With r²SCAN, we obtain for rhombohedral CaHfB$_{2}$O$_{6}$ (R$\bar{3}$, #148) a total magnetic moment per atom of 0.00 μB/atom. Calculations on tetragonal LaPbO (P4/nmm, #129) with r²SCAN yield a total magnetic moment per atom of 0.00 μB/atom. Calculations on LiSr3Tl (Cmcm) with r²SCAN (remark: the magnetic order is undecided) yield a total magnetic moment per atom of 0.01 μB/atom. With r²SCAN, we obtain for Ti3Al2 (I4/mmm) a total magnetic moment per atom of 0.00 μB/atom. Calculations on monoclinic V$_{3}$KO$_{7}$ (C2/m, #12) with r²SCAN (remark: the magnetic order is undecided) yield a total magnetic moment per atom of 0.18 μB/atom. Calculations on CsPb12 (I4/mmm) with r²SCAN yield a total magnetic moment per atom of 0.00 μB/atom. With r2SCAN+D4, we obtain for rhombohedral WLaN$_{3}$ (R3m, #160) a total magnetic moment per atom of 0.00 μB/atom. With rev-vdW-DF2, we obtain for AuSCl (P-1) a total magnetic moment per atom of 0.00 μB/atom. With r²SCAN, we obtain for rhombohedral BeCu$_{4}$Hf (R3m, #160) a total magnetic moment per atom of 0.00 μB/atom. Calculations on monoclinic Pd$_{4}$Fe$_{3}$ (C2/m, #12) with r²SCAN yield a total magnetic moment per atom of 1.51 μB/atom. With HSE06+D3, we obtain for chalcopyrite-ordered Ga$_{2}$SbAs a total magnetic moment per atom of 0.00 μB/atom. With r²SCAN, we obtain for tetragonal Pd$_{5}$GeSb (P4/mmm, #123) a total magnetic moment per atom of 0.00 μB/atom. With r2SCAN+U, we obtain for CeMn3Cr4O12 (Im-3) a total magnetic moment per atom of 1.15 μB/atom. With r²SCAN, we obtain for orthorhombic Sr$_{3}$AsP (Pnma, #62) a total magnetic moment per atom of 0.00 μB/atom. With r²SCAN, we obtain for KNbO(P2O7) (P21/c) a total magnetic moment per atom of 0.00 μB/atom. With r2SCAN+rVV10, we obtain for tetragonal SnHgK$_{2}$Te$_{4}$ (I$\bar{4}$2m, #121) a total magnetic moment per atom of 0.00 μB/atom. Calculations on monoclinic BaTeO$_{4}$ (P2$_{1}$/c, #14) with r²SCAN yield a total magnetic moment per atom of 0.00 μB/atom. Calculations on monoclinic IrBiO$_{4}$ (C2/c, #15) with r²SCAN yield a total magnetic moment per atom of 0.00 μB/atom. Calculations on SrPtO3 (P63mc) with r²SCAN yield a total magnetic moment per atom of 0.00 μB/atom. Calculations on cubic InCu$_{2}$Ho (Fm$\bar{3}$m, #225) with r²SCAN (remark: 4f moments left out) yield a total magnetic moment per atom of 0.00 μB/atom. Calculations on monoclinic Y$_{4}$C$_{7}$ (P2$_{1}$/c, #14) with r²SCAN yield a total magnetic moment per atom of 0.00 μB/atom. Calculations on rhombohedral Th$_{2}$Se$_{3}$ (R$\bar{3}$m, #166) with r2SCAN+rVV10 yield a total magnetic moment per atom of 0.00 μB/atom. With r2SCAN+rVV10, we obtain for tetragonal Sn$_{3}$MgCa$_{4}$ (I4/mcm, #140) a total magnetic moment per atom of 0.00 μB/atom. Calculations on P2-NaCoO2 (P63/mmc) with r2SCAN+U yield a total magnetic moment per atom of 0.00 μB/atom.